Computed values

AMSET without the carriers' screening of phonons (r2SCAN's bands fitted to HSE06's, with spin-orbit coupling) gives Bi1 Si1 Te3 [R3̄] (temperature: 900, bands: hse06, carriers: holes, doping: 19) a polar optical phonon scattering rate of holes in the pure crystal at 900 K of 179.8 per ps and an AMSET-predicted Seebeck coefficient α at nh = 10¹⁹ cm⁻³ and T = 900 K of 301 μV/K.
AMSET without the carriers' screening of phonons (r2SCAN's bands fitted to HSE06's, with spin-orbit coupling) predicts that Ga2 Se3 [C2/m] (temperature: 900, bands: hse06, carriers: holes, doping: 19) has a polar optical phonon scattering rate of holes in the pure crystal at 900 K of 333.3 per ps and an AMSET-predicted Seebeck coefficient α at nh = 10¹⁹ cm⁻³ and T = 900 K of 504 μV/K.